First-principles data

According to r²SCAN+rVV10, the CrB-type YGe(100) surface (6.4 Å thin film) (remark: doubtful: it includes the strain energy of another functional's geometry) has a surface energy of 1.79 J/m².
At the r²SCAN+SOC level, Sn substituting for Al in Nb4Al3 [Cmmm] (1 in 12) shows a density of states within about 0.4 eV of the Fermi level of 0.763 states/eV per atom.
At the r²SCAN level, neutral hydrogen at an interstitial site (H$_\text{i}$) in BiTlNa$_{2}$I$_{6}$ [#146] (cell size N$_{atoms}$ = 30) shows a net spin moment of the cell of 1 μB and a largest spin moment on one atom of 0.441 μB.
According to r²SCAN, the Pt$_{2}$CoRh(10$\bar{1}$0) surface [#166] (7.8 Å thin film) has a density of states within about 0.2 eV of the Fermi level of 1.079 states/eV per atom, a spin polarisation near the Fermi level of -36.37 % and a largest spin moment on one atom of 2.293 μB.